DFT results

PBE0-D3(BJ)//ωB97X-D3(BJ) gives the gas-phase dissociative electron attachment e⁻ + Zr(NMe2)(OH)3 → Zr(OH)3 + NMe2⁻ (remark: not checked against measurements) a thermochemical threshold energy at 0 K of 3.15 eV.
B2GP-PLYP-D3(BJ)//ωB97X-D3(BJ) gives the gas-phase dissociative electron attachment e⁻ + SeEtF → SeF⁻ + C2H5 (remark: not checked against measurements) a thermochemical threshold energy at 0 K of 0.44 eV.
B2GP-PLYP-D3(BJ)//ωB97X-D3(BJ) predicts that the gas-phase dissociative ionization e⁻ + Nb(O)Me2 → Nb(O)Me + CH3⁺ + 2 e⁻ (remark: not checked against measurements) has a thermochemical threshold energy at 0 K of 12.74 eV.
r²SCAN-D4//ωB97X-D3(BJ) gives the gas-phase dissociative ionization e⁻ + AgS → Ag + S⁺ + 2 e⁻ (remark: not checked against measurements) a thermochemical threshold energy at 0 K of 12.81 eV.
B2GP-PLYP-D3(BJ)//ωB97X-D3(BJ) gives the gas-phase dissociative ionization e⁻ + SiCpH3 → SiCpH2 + H⁺ + 2 e⁻ (remark: not checked against measurements) a thermochemical threshold energy at 0 K of 17.40 eV.
ωB97M-V//ωB97X-D3(BJ) predicts that dissociative ionization of gaseous CHBr2 into CHBr + Br⁺ + 2 e⁻ by electron impact (remark: not checked against measurements; a ground state's spin is unsure) has a thermochemical threshold energy at 0 K of 14.61 eV.
B2GP-PLYP-D3(BJ)//ωB97X-D3(BJ) gives the gas-phase dissociative electron attachment e⁻ + IrCp(CO)(SMe2) → IrCp(CO)⁻ + Me2S (remark: not checked against measurements) a thermochemical threshold energy at 0 K of 0.68 eV.
PBE0-D3(BJ)//ωB97X-D3(BJ) gives the gas-phase dissociative electron attachment e⁻ + Ru(allyl)Br(CO)3 → Ru(allyl)Br(CO)2⁻ + CO (remark: not checked against measurements) a thermochemical threshold energy at 0 K of -0.44 eV.
r²SCAN-D4//ωB97X-D3(BJ) predicts that the gas-phase ion-pair formation e⁻ + Mg(NH2)(NEtMe) → Mg(NEtMe)⁺ (rearranged) + NH2⁻ + e⁻ (remark: not checked against measurements) has a thermochemical threshold energy at 0 K of 9.50 eV.
ωB97M-V//ωB97X-D3(BJ) predicts that the gas-phase ion-pair formation e⁻ + WF5(NEtMe) → WF4(NEtMe)⁺ + F⁻ + e⁻ (remark: not checked against measurements) has a thermochemical threshold energy at 0 K of 8.83 eV.
r²SCAN-D4//ωB97X-D3(BJ) predicts that the electron-attachment-induced fragmentation of vapor-phase AlBr2I into AlBrI⁻ and neutral Br (remark: not checked against measurements) has a thermochemical threshold energy at 0 K of 1.76 eV.
PBE0-D3(BJ)//ωB97X-D3(BJ) gives the gas-phase dissociative ionization e⁻ + AlH2Et → AlH2 + C2H5⁺ + 2 e⁻ (remark: not checked against measurements) a thermochemical threshold energy at 0 K of 11.24 eV.
ωB97M-V//ωB97X-D3(BJ) predicts that the gas-phase ion-pair formation e⁻ + SnMeF2 → SnMeF⁺ + F⁻ + e⁻ (remark: not checked against measurements) has a thermochemical threshold energy at 0 K of 8.90 eV.
r²SCAN-D4//ωB97X-D3(BJ) gives the gas-phase dissociative ionization e⁻ + BCl(OiPr) → BCl + OiPr⁺ (rearranged) + 2 e⁻ (remark: not checked against measurements) a thermochemical threshold energy at 0 K of 10.11 eV.
PBE0-D3(BJ)//ωB97X-D3(BJ) predicts that the gas-phase dissociative electron attachment e⁻ + GeH3(OSiMe3) → GeH2(OSiMe3) + H⁻ (remark: not checked against measurements) has a thermochemical threshold energy at 0 K of 2.80 eV.
PBE0-D3(BJ)//ωB97X-D3(BJ) predicts that electron-impact dissociative attachment of MoF2(OH) gas forming MoF(OH) and F⁻ (remark: not checked against measurements) has a thermochemical threshold energy at 0 K of 2.17 eV.